Calculated properties

Compound, Space group, Theory, Result
zirconium tin nitride Zr₅Sn₃N, "P6₃/mcm, No. 193", r2SCAN, 4d orbital population per Zr atom (occupied states) 3.0; centroid of the occupied Zr 4d PDOS (EF = 0) -2.11 eV; 5s orbital population per Sn atom (occupied states) 1.3; centroid of the occupied Sn 5s PDOS (EF = 0) -7.97 eV; 5p orbital population per Sn atom (occupied states) 3.0; centroid of the occupied Sn 5p PDOS (EF = 0) -2.74 eV
C12H14N2O2S, P21, r2SCAN+rVV10, 2p orbital population per C atom (occupied states) 2.7; DOS-weighted average of E − E_VBM over occupied C 2p states -4.99 eV; 1s orbital population per H atom (occupied states) 0.7; DOS-weighted average of E − E_VBM over occupied H 1s states -5.69 eV; 2p orbital population per O atom (occupied states) 4.6; DOS-weighted average of E − E_VBM over occupied O 2p states -3.76 eV
C₁₁H₁₅BO₃, "P1̄, No. 2", r2SCAN+rVV10, 2p orbital population per C atom (occupied states) 2.9; DOS-weighted average of E − E_VBM over occupied C 2p states -4.04 eV; 1s orbital population per H atom (occupied states) 0.7; DOS-weighted average of E − E_VBM over occupied H 1s states -5.15 eV; 2p orbital population per B atom (occupied states) 1.3; DOS-weighted average of E − E_VBM over occupied B 2p states -4.39 eV
La-Co-Ru-Sn compound La₆CoRuSn₂, "I4/mmm, No. 139", r2SCAN, 5d orbital population per La atom (occupied states) 2.1; centroid of the occupied La 5d PDOS (EF = 0) -2.06 eV; 4f orbital population per La atom (occupied states) 0.2; centroid of the occupied La 4f PDOS (EF = 0) -1.70 eV; 3d orbital population per Co atom (occupied states) 7.9; centroid of the occupied Co 3d PDOS (EF = 0) -2.40 eV
C10H20Cl2N4Pd, P21/c, r2SCAN+rVV10, 2p orbital population per C atom (occupied states) 2.8; DOS-weighted average of E − E_VBM over occupied C 2p states -5.79 eV; 3p orbital population per Cl atom (occupied states) 5.5; DOS-weighted average of E − E_VBM over occupied Cl 3p states -2.30 eV
PdInSn, F-43m, r2SCAN, 4d orbital population per Pd atom (occupied states) 9.3; centroid of the occupied Pd 4d PDOS (EF = 0) -3.66 eV; 5s orbital population per In atom (occupied states) 1.1; centroid of the occupied In 5s PDOS (EF = 0) -5.82 eV; 5p orbital population per In atom (occupied states) 1.9; centroid of the occupied In 5p PDOS (EF = 0) -3.69 eV
CuCaBaGeSi₂, "Fmmm, No. 69", r2SCAN, 4p orbital population per Ge atom (occupied states) 3.6; centroid of the occupied Ge 4p PDOS (EF = 0) -2.66 eV; 3p orbital population per Si atom (occupied states) 3.4; centroid of the occupied Si 3p PDOS (EF = 0) -2.99 eV
Hg4Te3S, R3m, r2SCAN+rVV10, 3p orbital population per S atom (occupied states) 5.0; centroid of the occupied S 3p PDOS (EF = 0) -3.10 eV
scandium titanium carbide ScTiC₂, "P6₃/mmc, No. 194", r2SCAN, 3d orbital population per Sc atom (occupied states) 1.8; centroid of the occupied Sc 3d PDOS (EF = 0) -2.69 eV; 3d orbital population per Ti atom (occupied states) 2.8; centroid of the occupied Ti 3d PDOS (EF = 0) -3.08 eV; 2p orbital population per C atom (occupied states) 3.3; centroid of the occupied C 2p PDOS (EF = 0) -3.81 eV
Pd-Au-Bi compound Pd₂AuBi₂, "P4/mbm, No. 127", r2SCAN, 6p orbital population per Bi atom (occupied states) 3.1; centroid of the occupied Bi 6p PDOS (EF = 0) -3.59 eV
MgHf2Au6, C2/m, r2SCAN, 5d orbital population per Hf atom (occupied states) 3.2; centroid of the occupied Hf 5d PDOS (EF = 0) -3.10 eV; 5d orbital population per Au atom (occupied states) 9.6; centroid of the occupied Au 5d PDOS (EF = 0) -5.14 eV
TlMgCrF6, Ima2, r2SCAN+U, 6s orbital population per Tl atom (occupied states) 1.9; DOS-weighted average of E − E_VBM over occupied Tl 6s states -2.58 eV; 6p orbital population per Tl atom (occupied states) 0.4; DOS-weighted average of E − E_VBM over occupied Tl 6p states -3.30 eV; 3d orbital population per Cr atom (occupied states) 3.8; DOS-weighted average of E − E_VBM over occupied Cr 3d states -2.07 eV